Calculated properties

orthorhombic Pd2Co (space group #71) | r2SCAN meta-GGA | field gradient Vzz (Co) -4.34 ×10²¹ V/m² | field gradient's asymmetry (Co) 0.12 | quadrupole coupling size (Co) 44.1 MHz | highest NQR line (Co) 9.43 MHz | field gradient Vzz (Pd) 1.80 ×10²¹ V/m² | field gradient's asymmetry (Pd) 0.18
Rb3MnIn3Br8 (space group R-3m) | r2SCAN+U+rVV10 | other spins edge below the valence band top 0.01 eV | other spins edge above the conduction band bottom 0.04 eV
rhombohedral In11K8 (space group #167) | r2SCAN meta-GGA | formation energy -0.27 eV per atom
monoclinic SnCaBa2Se4 (space group #10) | r2SCAN+rVV10 | energy above hull 75 meV/atom | cohesive energy 4.46 eV/atom | density 4.99 g/cm³ | formation energy with spin-orbit coupling -1.837 eV/atom
monoclinic MoTl2I2Cl4 (space group #12) | r2SCAN+U+rVV10 | formation energy -0.94 eV per atom
hexagonal MgK6S4 (space group #186) | r2SCAN+rVV10 | mean Bader basin volume (K) 22.2 Å³ | mean Bader basin volume (Mg) 6.3 Å³ | mean Bader basin volume (S) 42.1 Å³
orthorhombic ZrLuGe4 (space group #38) | r2SCAN meta-GGA | formation energy -0.62 eV per atom
La2ScVS6 (space group P21/c) | r2SCAN meta-GGA | elastic constant (C44) 53.1 GPa | elastic constant (C55) 33.8 GPa | elastic constant (C66) 33.9 GPa | elastic constant (C15) 2.5 GPa | elastic constant (C25) -3.0 GPa | elastic constant (C35) -4.1 GPa
tetragonal Ga2AuNiLa (space group #129) | r2SCAN meta-GGA | resistivity times mean free path along worst axis 33.0 ×10⁻¹⁶ Ω m²
hexagonal AuZr3C2 (space group #194) | r2SCAN meta-GGA | absorption of a small sphere in water (400 to 700 nm) 15 μm²/μm³ | absorption of a small sphere in water (700 to 1350 nm) 6.0 μm²/μm³
orthorhombic Pd2NiSb2 (space group #72) | r2SCAN meta-GGA | reflectance (450 nm) 58 % | reflectance (550 nm) 58 % | reflectance (633 nm) 62 % | reflectance (650 nm) 62 %
tetragonal AuPt4La2Si3 (space group #115) | r2SCAN meta-GGA | plasma frequency 4.33 eV | rms Fermi velocity 5.72 ×10⁵ m/s | resistivity times mean free path 15.7 ×10⁻¹⁶ Ω m² | lowest plasma frequency 2.62 eV | highest plasma frequency 4.97 eV | resistivity times mean free path along best axis 11.9 ×10⁻¹⁶ Ω m²
rhombohedral PuCd3Na4O8 (space group #166) | r2SCAN shifted to the HSE06 gap | calculated onset above band gap 0.64 eV | onset of direct absorption at 10 per μm 3.18 eV | direct absorption at 589 nm 0.14 per μm | efficiency of an ideal solar cell 0.5 μm thick by direct absorption 8.2 %
CaAgAu2Zn2 (space group P-3m1) | r2SCAN meta-GGA | states at Fermi level with spin-orbit coupling 0.33 per eV per atom
tetragonal AlPt4Mn3 (space group #139) | r2SCAN meta-GGA | states at Fermi level with spin-orbit coupling 0.19 per eV per atom | cohesive energy with spin-orbit coupling 5.04 eV/atom
La6RuRh2Pd (space group R3) | r2SCAN meta-GGA | resistivity times mean free path along worst axis 38.8 ×10⁻¹⁶ Ω m²
orthorhombic Cr14MoV (space group #65) | r2SCAN meta-GGA | site moments (V) -1.73 μB | site moments (Mo) -1.03 μB
Sc2Te3 (space group R-3) | r2SCAN+rVV10 shifted to the HSE06 gap | calculated onset above band gap 0.22 eV | onset of direct absorption at 10 per μm 1.73 eV | direct absorption at 589 nm 25 per μm | efficiency of an ideal solar cell 0.5 μm thick by direct absorption 24.3 %
rhombohedral Al2ZnPd4Y (space group #166) | r2SCAN meta-GGA | field gradient Vzz (Y) -3.38 ×10²¹ V/m² | field gradient's asymmetry (Y) 0.00 | field gradient Vzz (Zn) -0.16 ×10²¹ V/m² | field gradient's asymmetry (Zn) 0.00 | quadrupole coupling size (Zn) 0.463 MHz | highest NQR line (Zn) 0.139 MHz
Ti8GaSb2 (space group C2/m) | r2SCAN meta-GGA | states at Fermi level with spin-orbit coupling 0.52 per eV per atom
monoclinic BaNpO2(PO4)·H2O (space group #14) | r2SCAN meta-GGA | energy above hull 0.0 meV/atom | cohesive energy 5.49 eV/atom | density 5.51 g/cm³ | formation energy with spin-orbit coupling -2.635 eV/atom
orthorhombic ordered Ba0.75Sr0.25O (space group #65) | r2SCAN meta-GGA | elastic constant (C44) 38.0 GPa | elastic constant (C55) 45.7 GPa | elastic constant (C66) 38.5 GPa
LaAu2GaSi (space group P4/nmm) | r2SCAN meta-GGA | mean Bader basin volume (La) 21.6 Å³ | mean Bader basin volume (Au) 24.0 Å³ | mean Bader basin volume (Ga) 15.9 Å³ | mean Bader basin volume (Si) 15.3 Å³
monoclinic Sn2PaNa3S6 (space group #12) | r2SCAN meta-GGA | volume 23.8 Å³ per atom
monoclinic C12H11IN2S (space group #9) | r2SCAN+rVV10 | volume 11.2 Å³ per atom
TlLaIn2Cl6 (space group R3) | r2SCAN+rVV10 shifted to the HSE06 gap | refractive index at long wavelengths 2.02 | electronic permittivity 4.07 | refractive index at 589 nm 2.10 | birefringence at long wavelengths 0.045 | birefringence at 589 nm 0.072 | Abbe number 16
tetragonal Cu4Pd5Mg (space group #123) | r2SCAN meta-GGA | reflectance (450 nm) 56 % | reflectance (550 nm) 61 % | reflectance (633 nm) 64 % | reflectance (650 nm) 64 %
monoclinic SnAgBr3 (space group #11) | r2SCAN+rVV10 | hole density of states mass 4.1 m_e | effective density of valence states at 300 K 2.1e+20 per cm³ | distance to the next valence band 0.00 eV
Hf6MnIn2 (space group P-62m) | r2SCAN meta-GGA | quadrupole coupling size (In) 321 MHz | highest NQR line (In) 53.6 MHz
hexagonal CdBiAgF6 (space group #174) | r2SCAN meta-GGA | mean Bader basin volume (Ag) 18.2 Å³ | mean Bader basin volume (Bi) 14.9 Å³ | mean Bader basin volume (Cd) 13.2 Å³ | mean Bader basin volume (F) 11.9 Å³
tetragonal SnNi9Si2 (space group #123) | r2SCAN meta-GGA | mean Bader charge (Ni) -0.16 e | mean Bader charge (Sn) 0.60 e | mean Bader charge (Si) 0.44 e
orthorhombic SnCsI3 (space group #62) | r2SCAN+rVV10 shifted to the HSE06 gap | refractive index at 589 nm (along a) 3.04 | refractive index at 589 nm (along b) 3.22 | refractive index at 589 nm (along c) 2.94